Computed values

r2SCAN+U gives Na4FeO5 (I4, No. 79) a maximum local magnetic moment of 2.43 Bohr magnetons, a magnetisation μ_0M of 0.00 T and an E(lowest non-FM order) − E(FM) of -4 meV per magnetic atom.